First-principles data

When an O atom (neighbours Ga at 1.83 Å (which has 3 O), Ga at 1.92 Å (5 O), Zn at 1.92 Å (4 O); 3.72 Å from the defect) at an O vacancy holding one H (charge 0; as H on metal; the missing O was bonded to 1 Ga and 2 Zn; nearest metals Zn at 1.9 Å, Ga at 1.9 Å, Zn at 2.2 Å, Ga at 2.8 Å and Zn at 2.9 Å) in InGaZnO4 in the amorphous phase is calculated with r²SCAN (remark: not checked against measurements; a learned potential made the glass; the structure isn't a minimum in HSE06; this form is never the stable one in HSE06), the A_iso(¹⁷O) is -35.3 MHz, the oxygen-17 principal hyperfine parameter A of smallest magnitude is -20.0 MHz, the ¹⁷O hyperfine tensor eigenvalue of second-largest magnitude is -20.5 MHz and the largest-magnitude principal value of the ¹⁷O hyperfine tensor is -65.5 MHz.
We ran LAK on r²SCAN geometries on an O atom (neighbours Ga at 1.88 Å (which has 5 O), Zn at 2.00 Å (4 O), In at 2.12 Å (6 O); 2.57 Å from the defect) at an O vacancy holding two H (charge +1; as two H on metals; the missing O was bonded to 4 Zn; nearest metals Zn at 1.8 Å, Zn at 1.9 Å, Zn at 1.9 Å, Zn at 2.1 Å and Ga at 3.5 Å) in amorphous In-Ga-Zn-O (In:Ga:Zn = 5:1:6) (remark: a learned potential made the glass; the structure isn't a minimum in HSE06; this form is never the stable one in HSE06) and found that its A_iso(¹⁷O) is -18.3 MHz, its oxygen-17 principal hyperfine parameter A of smallest magnitude is -7.1 MHz, its ¹⁷O hyperfine tensor eigenvalue of second-largest magnitude is -7.3 MHz and its largest-magnitude principal value of the ¹⁷O hyperfine tensor is -40.6 MHz.
When an O atom (neighbours Ga at 1.88 Å (which has 4 O), Ga at 1.94 Å (4 O), Ga at 2.15 Å (5 O); 2.92 Å from the defect) at an O vacancy (charge +1; the missing O was bonded to 3 In and 1 Ga; nearest metals Ga at 1.9 Å, In at 2.3 Å, In at 2.6 Å, In at 2.6 Å and Ga at 3.2 Å) in amorphous In-Ga-Zn-O (In:Ga:Zn = 1:4:1) is calculated with r²SCAN (remark: not checked against measurements; a learned potential made the glass; this form is never the stable one in HSE06), the A_iso(¹⁷O) is -61.1 MHz, the oxygen-17 principal hyperfine parameter A of smallest magnitude is -51.4 MHz, the ¹⁷O hyperfine tensor eigenvalue of second-largest magnitude is -51.5 MHz and the largest-magnitude principal value of the ¹⁷O hyperfine tensor is -80.5 MHz.
When an O atom (neighbours Ga at 1.86 Å (which has 4 O), Zn at 1.94 Å (4 O), Ga at 2.03 Å (4 O); 2.26 Å from the defect) at an O vacancy holding two H (charge +1; as one H on metal and a hydroxyl; the missing O was bonded to 3 Ga; nearest metals Ga at 1.8 Å, Ga at 1.9 Å, Ga at 2.3 Å, Zn at 2.8 Å and Ga at 3.0 Å) in amorphous ternary oxide containing gallium and zinc in a mole ratio of 5 to 1 is calculated with HSE06 on r²SCAN geometries (remark: not checked against measurements; a learned potential made the glass; this form is never the stable one in HSE06), the A_iso(¹⁷O) is -86.0 MHz, the oxygen-17 principal hyperfine parameter A of smallest magnitude is -72.0 MHz, the ¹⁷O hyperfine tensor eigenvalue of second-largest magnitude is -73.0 MHz and the largest-magnitude principal value of the ¹⁷O hyperfine tensor is -112 MHz.
We ran LAK on r²SCAN geometries on an O atom (neighbours Zn at 2.05 Å (which has 4 O), Zn at 2.07 Å (4 O), In at 2.15 Å (4 O), In at 2.17 Å (5 O); 2.92 Å from the defect) at an O vacancy (charge +1; the missing O was bonded to 3 In and 1 Ga; nearest metals In at 2.4 Å, In at 2.4 Å, In at 2.6 Å, Ga at 2.9 Å and Zn at 3.1 Å) in amorphous In-Ga-Zn oxide (In:Ga:Zn = 1:2:1) (remark: not checked against measurements; a learned potential made the glass; it may ionize in a larger cell; this form is never the stable one in HSE06) and found that its A_iso(¹⁷O) is -98.0 MHz, its oxygen-17 principal hyperfine parameter A of smallest magnitude is -85.0 MHz, its ¹⁷O hyperfine tensor eigenvalue of second-largest magnitude is -85.0 MHz and its largest-magnitude principal value of the ¹⁷O hyperfine tensor is -125 MHz.
We ran HSE06 on r²SCAN geometries on an O atom (neighbours Zn at 1.96 Å (which has 4 O), Zn at 1.98 Å (4 O), Zn at 1.99 Å (4 O), In at 2.21 Å (4 O); 3.1 Å from the defect) at an O vacancy (charge +1; the missing O was bonded to 1 In and 3 Zn; nearest metals Zn at 2.0 Å, In at 2.0 Å, Zn at 2.3 Å, Zn at 2.4 Å and Zn at 3.6 Å) in amorphous ternary oxide containing indium and zinc in a mole ratio of 1 to 5 (remark: not checked against measurements; a learned potential made the glass; this form is never the stable one in HSE06) and found that its A_iso(¹⁷O) is -33.8 MHz, its oxygen-17 principal hyperfine parameter A of smallest magnitude is -24.7 MHz, its ¹⁷O hyperfine tensor eigenvalue of second-largest magnitude is -24.7 MHz and its largest-magnitude principal value of the ¹⁷O hyperfine tensor is -52.1 MHz.
We ran HSE06 on r²SCAN geometries on an O atom (neighbours In at 2.06 Å (which has 6 O), In at 2.08 Å (5 O), In at 2.09 Å (5 O); 2.51 Å from the defect) at interstitial H (charge 0; as H on metal; nearest metals Ga at 2.2 Å, Ga at 2.9 Å, In at 3.1 Å, Ga at 3.3 Å and Ga at 3.3 Å) in amorphous ternary oxide containing indium and gallium in a mole ratio of 1 to 5 (remark: a learned potential made the glass; the structure isn't a minimum in HSE06; this form is never the stable one in HSE06) and found that its A_iso(¹⁷O) is -18.8 MHz, its oxygen-17 principal hyperfine parameter A of smallest magnitude is -14.2 MHz, its ¹⁷O hyperfine tensor eigenvalue of second-largest magnitude is -14.3 MHz and its largest-magnitude principal value of the ¹⁷O hyperfine tensor is -27.9 MHz.
We ran LAK on r²SCAN geometries on an O atom (neighbours Zn at 1.95 Å (which has 4 O), Zn at 1.99 Å (4 O), In at 2.18 Å (5 O), In at 2.40 Å (5 O); 2.5 Å from the defect) at interstitial H (charge 0; as H on metal; nearest metals Zn at 1.7 Å, Zn at 1.7 Å, Ga at 2.7 Å, Zn at 3.1 Å and In at 3.2 Å) in amorphous In-Ga-Zn-O (In:Ga:Zn = 1:1:2) (remark: a learned potential made the glass; the structure isn't a minimum in HSE06; this form is never the stable one in HSE06) and found that its A_iso(¹⁷O) is -29.5 MHz, its oxygen-17 principal hyperfine parameter A of smallest magnitude is -12.8 MHz, its ¹⁷O hyperfine tensor eigenvalue of second-largest magnitude is -13.2 MHz and its largest-magnitude principal value of the ¹⁷O hyperfine tensor is -62.5 MHz.
We ran LAK on r²SCAN geometries on an O atom (neighbours Zn at 1.92 Å (which has 5 O), Zn at 1.94 Å (4 O), Zn at 1.99 Å (5 O), Zn at 2.00 Å (5 O); 2.33 Å from the defect) at interstitial H (charge 0; as H on metal; nearest metals Zn at 1.8 Å, Zn at 2.4 Å, Ga at 2.7 Å, Ga at 2.8 Å and In at 3.3 Å) in amorphous In-Ga-Zn-O (In:Ga:Zn = 1:3:6) (remark: a learned potential made the glass; the structure isn't a minimum in HSE06; this form is never the stable one in HSE06) and found that its A_iso(¹⁷O) is -64.0 MHz, its oxygen-17 principal hyperfine parameter A of smallest magnitude is -40.0 MHz, its ¹⁷O hyperfine tensor eigenvalue of second-largest magnitude is -41.0 MHz and its largest-magnitude principal value of the ¹⁷O hyperfine tensor is -111 MHz.
When an O atom (neighbours Ga at 1.87 Å (which has 3 O), Ga at 1.94 Å (4 O), In at 2.04 Å (4 O); 2.58 Å from the defect) at an O vacancy (charge +1; the missing O was bonded to 1 In and 2 Ga; nearest metals Ga at 1.8 Å, Ga at 1.9 Å, In at 2.3 Å, In at 3.5 Å and Ga at 3.6 Å) in amorphous In-Ga oxide (In:Ga = 1:1) is calculated with HSE06 on r²SCAN geometries (remark: not checked against measurements; a learned potential made the glass; this form is never the stable one in HSE06), the A_iso(¹⁷O) is -56.5 MHz, the oxygen-17 principal hyperfine parameter A of smallest magnitude is -45.2 MHz, the ¹⁷O hyperfine tensor eigenvalue of second-largest magnitude is -45.5 MHz and the largest-magnitude principal value of the ¹⁷O hyperfine tensor is -78.7 MHz.
We ran r²SCAN on an O atom (neighbours Ga at 1.83 Å (which has 4 O), Zn at 2.00 Å (4 O), Zn at 2.04 Å (4 O), Ga at 2.21 Å (4 O); 3.37 Å from the defect) at an O vacancy (charge +1; the missing O was bonded to 2 Ga and 1 Zn; nearest metals Ga at 1.8 Å, Zn at 2.0 Å, Ga at 2.7 Å, Ga at 3.5 Å and Ga at 3.6 Å) in amorphous Ga-Zn oxide (Ga:Zn = 1:1) (remark: not checked against measurements; a learned potential made the glass; this form is never the stable one in HSE06) and found that its A_iso(¹⁷O) is -41.3 MHz, its oxygen-17 principal hyperfine parameter A of smallest magnitude is -33.3 MHz, its ¹⁷O hyperfine tensor eigenvalue of second-largest magnitude is -33.4 MHz and its largest-magnitude principal value of the ¹⁷O hyperfine tensor is -57.2 MHz.
We ran r²SCAN on an O atom (neighbours Ga at 1.88 Å (which has 4 O), Ga at 1.93 Å (3 O), Zn at 2.10 Å (5 O), Zn at 2.19 Å (4 O); 2.89 Å from the defect) at an O vacancy holding one H (charge 0; as H on metal; the missing O was bonded to 2 Ga and 1 Zn; nearest metals Ga at 1.7 Å, Ga at 2.1 Å, Zn at 2.2 Å, Ga at 3.1 Å and Ga at 3.3 Å) in amorphous Ga-Zn oxide (Ga:Zn = 2:1) (remark: not checked against measurements; a learned potential made the glass; it may ionize in a larger cell; this form is never the stable one in HSE06) and found that its A_iso(¹⁷O) is -83.0 MHz, its oxygen-17 principal hyperfine parameter A of smallest magnitude is -72.0 MHz, its ¹⁷O hyperfine tensor eigenvalue of second-largest magnitude is -72.0 MHz and its largest-magnitude principal value of the ¹⁷O hyperfine tensor is -105 MHz.
When an O atom (neighbours Zn at 1.98 Å (which has 4 O), In at 2.01 Å (3 O), In at 2.11 Å (5 O); 3.01 Å from the defect) at an O vacancy (charge +1; the missing O was bonded to 3 In; nearest metals In at 1.7 Å, In at 2.2 Å, In at 2.3 Å, Ga at 3.1 Å and Zn at 3.4 Å) in amorphous In-Ga-Zn-O (In:Ga:Zn = 2:3:1) is calculated with LAK on r²SCAN geometries (remark: not checked against measurements; a learned potential made the glass; this form is never the stable one in HSE06), the A_iso(¹⁷O) is -42.0 MHz, the oxygen-17 principal hyperfine parameter A of smallest magnitude is -33.8 MHz, the ¹⁷O hyperfine tensor eigenvalue of second-largest magnitude is -34.0 MHz and the largest-magnitude principal value of the ¹⁷O hyperfine tensor is -58.2 MHz.